DFT results

compound, symmetry, method, remark, result
Rb₂AuAgTe₂, C2/m, optB88-vdW, -, directionally averaged hole effective mass (harmonic mean) 0.746 m_e
In₂AlGa₃Sb₆, P1, DFT (r2SCAN), -, directionally averaged hole effective mass (harmonic mean) 0.069 m_e
RbAgH2Cl4, I222, PBEsol+D3, doubtful, directionally averaged hole effective mass (harmonic mean) 2.462 m_e
Sc2InBN4, Pm, WC, -, directionally averaged hole effective mass (harmonic mean) 0.789 m_e
Ag₇TaO₆, R3, r²SCAN+D3(BJ), -, directionally averaged hole effective mass (harmonic mean) 1.667 m_e
Ca2PdSe, R-3m, LDA+SOC, doubtful, directionally averaged hole effective mass (harmonic mean) 0.140 m_e
Sr₂SiGeN₄, I4̄, TM, -, directionally averaged hole effective mass (harmonic mean) 1.557 m_e; energy relative to the composition-weighted average of SrGeN₂ and SrSiN₂ in their I4̄2d forms 4.551 meV per atom
Sr2CaSbBr3, P4/mmm, r²SCAN+D4, -, directionally averaged hole effective mass (harmonic mean) 0.354 m_e
Mg₄HgTe₅, R3m, r²SCAN+D3(BJ)-ATM, -, directionally averaged hole effective mass (harmonic mean) 0.274 m_e
Hg2CuSbS4, I-42m, DFT (r2SCAN), -, directionally averaged hole effective mass (harmonic mean) 0.869 m_e
PbSn₂ZnSe₄, Cm, DFT (LDA), doubtful: the gap is so narrow that the bands may be inverted, directionally averaged hole effective mass (harmonic mean) 0.228 m_e
MgZn3S3Te, P3m1, BEEF-vdW, -, directionally averaged hole effective mass (harmonic mean) 0.305 m_e
CaSc₂Se₄, I422, DFT (PBEsol), -, directionally averaged hole effective mass (harmonic mean) 0.875 m_e
HfZrGe₂O₈, I4̄, DFT (PBEsol), doubtful, directionally averaged hole effective mass (harmonic mean) 1.420 m_e
KRb₂InCl₆, R3̄, MGGAC, doubtful, directionally averaged hole effective mass (harmonic mean) 3.389 m_e
Al₇As₅Sb₂, R3m, DFT (LDA), -, directionally averaged hole effective mass (harmonic mean) 0.277 m_e